compound, space group, system, functional, remark, E_form [eV]
In2GaAl4As7, "R3m, No. 160", "neutral vacant In site (VIn) (site 1 of 2), 42-atom supercell, elemental reference states", DFT-r2SCAN, doubtful, 3.34
Ti4NbAl11, "P4mm, No. 99", "neutral vacant Al site (VAl) (site 4 of 7), 64-atom supercell, elemental reference states", DFT-HSE06, doubtful: it includes the strain energy of another functional's geometry, 2.60
Co3Ni3Si4, "Pmm2, No. 25", "neutral vacant Si site (VSi) (site 2 of 4), 30-atom supercell, elemental reference states", PET-OMat-S (machine-learned potential), -, 2.40
AcCN2F, P21/m, "neutral C interstitial, 40-atom cell, from the pure elements", TM, doubtful: it includes the strain energy of another functional's geometry, 4.10
Zr3Ta5C8, "Cm, No. 8", "neutral vacant C site (VC) (site 6 of 8), 48-atom supercell, elemental reference states", DFT-r2SCAN, -, 0.91
SrRhGe3, I4mm, "neutral Ge vacancy (4-fold site), 25-atom cell, from the pure elements", PET-OMat-S (machine-learned potential), -, 1.39
PtPdNi3, "C2/m, No. 12", "neutral Pd antisite on the Ni site (PdNi) (next to 10 Ni and 2 Pt), 30-atom supercell, elemental reference states", DFT-PBEsol, -, 0.17
KCu3Se2, C2/m, "neutral Se vacancy (6-fold site), 36-atom cell, from the pure elements", SCAN+rVV10, doubtful: it includes the strain energy of another functional's geometry, 2.38
In6Ga2As7Sb, Cm, "neutral Sb-on-In antisite (site 3 of 6), 48-atom cell, from the pure elements", DFT-HSE06, doubtful: it includes the strain energy of another functional's geometry, 2.19
Sr3Zn11, "C2/m, No. 12", "neutral vacant Zn site (VZn) (site 3 of 4), 28-atom simulation cell, Sr-rich chemical potentials", vdW-DF2, doubtful: it includes the strain energy of another functional's geometry, 0.13
SrPb3S4, Cmmm, "neutral Pb vacancy (site 1 of 2), 32-atom cell, from the pure elements", SOGGA, doubtful: it includes the strain energy of another functional's geometry, 3.09
UNi2P2, "I4/mmm, No. 139", "neutral vacant P site (VP), 25-atom supercell, elemental reference states", PET-OMat-S (machine-learned potential), -, 2.40
Hf2Sn3S4Se6, "P3m1, No. 156", "neutral Sn self-interstitial (Sn_{i}), 45-atom supercell, elemental reference states", r2SCAN+D3(BJ), -, 1.04
ScZrSnC, "P-6m2, No. 187", "neutral Sn self-interstitial (Sn_{i}), 32-atom supercell, elemental reference states", TM, doubtful: it includes the strain energy of another functional's geometry, 3.63
Si6C5Ge, "C222, No. 21", "neutral Si antisite on the Ge site (SiGe), 48-atom supercell, elemental reference states", r2SCAN+D3(BJ), -, -0.26
B2 plutonium selenide, -, "neutral vacant Se site (VSe), 32-atom simulation cell, Se-rich chemical potentials", DFT-PBEsol, -, 3.90